Task: estimate the rVV10 result for TaNbI$_{6}$Br$_{2}$ (C2) (uniaxial strain ε = +1.5% along [010]).
Answer: E$_{strained}$ − E$_{unstrained}$ 1.451 meV atom⁻¹ and applied uniaxial stress (σ > 0 for tension) 0.883 GPa

Q: What does r2SCAN+D3(BJ) give for C$_{8}$H$_{6}$N$_{2}$O$_{2}$Te$_{4}$ (P-1) ((010) biaxial strain, ε$_{∥}$ = +3%, ε$_{⊥}$ = 0)?
A: The E$_{strained}$ − E$_{unstrained}$ is 1.998 meV atom⁻¹ and the mean in-plane stress (negative in compression) is 0.592 GPa.

Q: What does DFT (r2SCAN) give for Pb$_{3}$Sn$_{2}$SSe$_{4}$ (R3m) ((0001) biaxial strain, ε$_{∥}$ = -4.5%, ε$_{⊥}$ = 0)?
A: The E$_{strained}$ − E$_{unstrained}$ is 46.40 meV atom⁻¹ and the mean in-plane stress (negative in compression) is -6.392 GPa.

Task: estimate the DFT (r2SCAN) result for In$_{2}$TeS (Ima2) (-1.2% biaxial strain parallel to (001)).
Answer: E$_{strained}$ − E$_{unstrained}$ 1.363 meV atom⁻¹ and mean in-plane stress (negative in compression) -0.606 GPa

Task: estimate the SevenNet-0 (machine-learned potential) result for La$_{4}$IrO$_{7}$ (lanthanum iridium oxide) (C2/m) (uniaxial strain ε = -4.5% along [010]).
Answer: E$_{strained}$ − E$_{unstrained}$ 15.36 meV atom⁻¹ and applied uniaxial stress (σ > 0 for tension) -7.192 GPa

Task: estimate the PET-MAD-S 1.6 (machine-learned potential) result for Tl2GeSe3 (P-1) (+1.5% biaxial strain in the (001) plane, other dimensions held).
Answer: E$_{strained}$ − E$_{unstrained}$ 1.648 meV atom⁻¹ and mean in-plane stress (negative in compression) 0.537 GPa

Task: estimate the MACE-MPA-0 (machine-learned potential) result for La$_{5}$Nb$_{2}$O$_{12}$ (lanthanum niobium oxide) (C2/m) (uniaxial strain ε = +1.5% along [100]).
Answer: E$_{strained}$ − E$_{unstrained}$ 1.583 meV atom⁻¹ and applied uniaxial stress (σ > 0 for tension) 2.175 GPa

Task: estimate the r2SCAN+rVV10 result for intermetallic LaFe$_{4}$Al$_{8}$ (I4/mmm) ((001) biaxial strain, ε$_{∥}$ = -2.25%, ε$_{⊥}$ = 0) (remark: doubtful).
Answer: E$_{strained}$ − E$_{unstrained}$ 14.53 meV atom⁻¹ and mean in-plane stress (negative in compression) -7.161 GPa

Task: estimate the DFT-PBEsol result for Ge$_{4}$Si$_{7}$C (P3m1) (+1.5% biaxial strain parallel to (0001)).
Answer: E$_{strained}$ − E$_{unstrained}$ 5.169 meV atom⁻¹ and mean in-plane stress (negative in compression) 2.858 GPa

Q: What does r2SCAN+D3(BJ) give for ScBi$_{3}$Sb$_{2}$Te$_{9}$ (P3m1) (uniaxial strain ε = +0.5% along [11-20])?
A: The E$_{strained}$ − E$_{unstrained}$ is 0.137 meV atom⁻¹ and the applied uniaxial stress (σ > 0 for tension) is 0.275 GPa.

Q: What does DFT-PBEsol give for Ta3N5 (Cmcm) (+3% uniaxial strain along [100])?
A: The E$_{strained}$ − E$_{unstrained}$ is 9.425 meV atom⁻¹ and the applied uniaxial stress (σ > 0 for tension) is 8.192 GPa.

Task: estimate the DFT (r2SCAN) result for Hf$_{2}$InP (hafnium indium phosphide) (P6$_{3}$/mmc) (+1.5% biaxial strain parallel to (0001)) (remark: doubtful).
Answer: E$_{strained}$ − E$_{unstrained}$ 4.630 meV atom⁻¹

Task: estimate the DFT-PBEsol result for GaBN2 (P-4m2) (-1% uniaxial strain along [110]).
Answer: E$_{strained}$ − E$_{unstrained}$ 0.848 meV atom⁻¹ and applied uniaxial stress (σ > 0 for tension) -3.067 GPa

Q: What does PET-OMat-S (machine-learned potential) give for Hf$_{4}$CoNi$_{3}$Ge$_{4}$ (hafnium cobalt nickel germanide) (I-42m) ((001) biaxial strain, ε$_{∥}$ = +2%, ε$_{⊥}$ = 0)?
A: The E$_{strained}$ − E$_{unstrained}$ is 11.22 meV atom⁻¹ and the mean in-plane stress (negative in compression) is 5.444 GPa.

Q: What does DFT-PBEsol give for V$_{3}$As$_{2}$ (vanadium arsenide) (P4/m) (-3% biaxial strain parallel to (110)) (remark: doubtful)?
A: The E$_{strained}$ − E$_{unstrained}$ is 25.21 meV atom⁻¹.

Q: What does SevenNet-0 (machine-learned potential) give for Na4CdAs2 (R-3m) (+1.2% biaxial strain in the (0001) plane)?
A: The E$_{strained}$ − E$_{unstrained}$ is 0.823 meV atom⁻¹ and the mean in-plane stress (negative in compression) is 0.371 GPa.